Computed values

PBEsol run on Hf diffusion along the Σ5 (310)[001] symmetric tilt grain boundary in fcc Rh (remark: the same calculation in r2SCAN missed its lab check; may depend on the cell's width) finished: migration barrier of the Hf interstitial or interstitialcy (along [1-30]) = 1.73 eV